With HSE06, we obtain for Rb2Pd(NO2)2Cl2 (Cmce) a calculated band gap of 3.6 eV.